Calculated properties

We ran RPBE on 1T-silicon ditelluride(0001) surface [#164] and found that its adsorption energy of H by RPBE is 0.75 eV. When AgCdGaTe3 [C2221] is calculated with HSE06, the computed band gap is 1.3 eV. We ran r²SCAN on MgZn3O4 [Cm] and found that its bulk modulus is 144 GPa. When Zr8C4O3 [C2/m] is calculated with r²SCAN, the energy of formation is -1.7 eV/atom. When InO4Ru [#14] is calculated with r²SCAN, the volume is 12 Å³/atom. We ran PBEsol on NiAs-type vanadium phosphide [#194] (face: (0 0 1)) and found that its share of the equilibrium shape on {001} is 1 %. When AlCo2(110) surface [#123] is calculated with r²SCAN, the work function is 4.8 eV. When Ca2Zn5Si [Cmcm] is calculated with r²SCAN, the density is 4.76 g/cm³, the energy above competing phases is 43 meV/atom, the cohesive energy is 2.35 eV/atom and the states at Fermi level is 0.52 per eV per atom. We ran r2SCAN+rVV10 on interstitial B in Hg2CdSe3 [Cc] (remark: with one Hg atom pushed out of its site) and found that its binding energy of one added B atom is -1.96 eV and its volume that one added B atom takes up is -4.6 Å³. We ran r²SCAN on Al2Pd13 [#2] and found that its energy of formation is -0.4 eV/atom. We ran r²SCAN on Ga2Mg2N4Sr(010) surface [#8] and found that its surface energy is 1.7 J/m2. When AgKTe [#129] is calculated with HSE06, the computed band gap is 1.7 eV.